Simulation summary

r2SCAN meta-GGA gives BaGaF5 [C2/c] a shortest Ga–F distance of 1.83 Å and a shortest Ba–F distance of 2.55 Å. r2SCAN meta-GGA gives La4Pt2In5 [P2/m] a closest Pt–Pt contact distance of 2.95 Å, a shortest La–Pt distance of 2.97 Å, a closest In–In contact distance of 3.01 Å and a shortest Pt–In distance of 3.02 Å.